First-principles data

r2SCAN run on orthorhombic In3Nb2Hf3 in Immm finished: number of 5d electrons per hafnium atom in filled states = 3.1, occupied Hf 5d band centre relative to E_F = -1.87 eV, number of 4d electrons per niobium atom in filled states = 4.3, occupied Nb 4d band centre relative to E_F = -1.75 eV, number of 5s electrons per indium atom in filled states = 1.0, occupied In 5s band centre relative to E_F = -6.39 eV